Simulation summary

| Crystal | Symmetry | Theory | Result |
|---|---|---|---|
| Tc$_3$Ge | C2/m | r2SCAN | density 10.87 g/cm³; energy above competing phases 4 meV/atom; cohesive energy 5.75 eV/atom; states at Fermi level 0.59 per eV per atom |
| Th$_5$N$_4$H$_8$ | R-3m | r2SCAN | density 8.96 g/cm³; energy above competing phases 31 meV/atom; cohesive energy 5.13 eV/atom |
| In$_3$KTe$_5$ | P2$_1$3 | r2SCAN+rVV10 | density 5.25 g/cm³; energy above competing phases 30 meV/atom; cohesive energy 2.97 eV/atom |
| Mg$_2$Gd$_2$LiNaSi$_2$O$_8$F$_4$ | I4$_1$/acd | r2SCAN | density 4.79 g/cm³; cohesive energy 5.89 eV/atom |
| TiAg$_2$BaTe$_4$ | I-42m | r2SCAN+rVV10 | density 5.83 g/cm³; energy above competing phases 130 meV/atom; cohesive energy 3.69 eV/atom |
| Zn$_3$Sr$_4$Si$_3$O$_{13}$ | P-43n | r2SCAN | density 3.68 g/cm³; energy above competing phases 115 meV/atom; cohesive energy 5.47 eV/atom |
| PrHfO3F | Fd-3m | r2SCAN | density 8.36 g/cm³; energy above competing phases 192 meV/atom |
| MgCu2Si2 | I4/mmm | PBEsol | density 4.67 g/cm³; energy above competing phases 62 meV/atom; states at Fermi level 0.32 per eV per atom |
| Au$_2$Ir$_3$Mn$_2$ | I4/mmm | r2SCAN | density 16.98 g/cm³; energy above competing phases 53 meV/atom; cohesive energy 5.18 eV/atom; states at Fermi level 0.44 per eV per atom |
| Ga3Mo2S7 | P-6 | r2SCAN | density 3.97 g/cm³; energy above competing phases 8 meV/atom; cohesive energy 4.24 eV/atom |
| Tl$_2$SiO$_5$ | Pnnm | r2SCAN | density 6.87 g/cm³; energy above competing phases 93 meV/atom; cohesive energy 4.41 eV/atom |
| Co3Ni | Pmma | r2SCAN | density 9.21 g/cm³; energy above competing phases 22 meV/atom; cohesive energy 4.71 eV/atom; states at Fermi level 0.70 per eV per atom |